Simulation summary

The dilute limit of Mo doping in MoHf₁₅Ge₁₆ (space group Cm) was studied in r²SCAN, where its solution energy E_sol of the solute equals 0.87 eV, its dopant solution energy at the solubility limit equals 1.68 eV, its ΔV per solute atom equals -5.2 Å3 and its solute-vacancy binding energy equals 0.46 eV.
TlSe-type thallium indium disulfide was studied in the study of doping limits (r2SCAN, against HSE06's band edges), where its n-type doping limit below the conduction band minimum equals 0.20 eV.
ordered MoSe₀.₅S₁.₅ (0001) (space group P3m1) was studied in r2SCAN+rVV10 (remark: from the mean of two unlike faces; about 0.4 eV less on a face of like energy), where its CBM depth below vacuum (semi-local functional) equals 4.63 eV and its semilocal IP equals 5.34 eV.
Ba2HfS5 (space group P2) was studied in r2SCAN+rVV10, where its mass density equals 4.73 g cm⁻³, its E_compound − E_competing phases equals 64 meV/atom and its crystal binding energy relative to isolated atoms equals 5.25 eV atom⁻¹.
Within r2SCANh, BiCu₆Ca₆SbP₄ (space group P6̄) is found to have a formation enthalpy of -0.88 eV atom⁻¹.
Within r²SCAN, NaInSe (space group Cmcm) is found to have a shear modulus of elasticity of 15 GPa and a Young's modulus of 38 GPa.
V₇ScO₁₉ (space group R3̄) was studied in DD-r2SCANH, where its minimum direct energy gap less the fundamental gap with the dielectric-dependent hybrid DD-r²SCANH equals 0.10 eV.
Within r²SCAN, calcium pyroarsenate (space group P4₁2₁2) is found to have a mass density of 3.85 g cm⁻³ and a crystal binding energy relative to isolated atoms of 4.98 eV atom⁻¹.